Simulation summary

When BaTiO3 (P4mm) is measured, the band gap is 3.2 eV (tetragonal, approximate). tetragonal BaTiO₃ in P4mm was studied in LC-ωPBE, where its calculated widest gap near the Fermi level equals 8.616 eV and its calculated gap between filled and empty levels equals 8.616 eV.
Within DFT (r2SCAN), a C-on-N substitution (C_N) (site 3 of 3) in HfTa₅N₆ in P3̄m1 (1 in 24) is found to have a substitution energy of 1.30 eV.
Within MACE-MPA-0 (machine-learned potential), a neutral H monovacancy (V_H) in BaAlSnH in P3m1 (36-atom cell, from the pure elements) is found to have a defect formation energy of 0.66 eV.
Within hybrid DFT (HSE06), a (100) slab of HfRhAl in Pnma (12.6 Å film) is found to have a calculated band gap of 0.00 eV.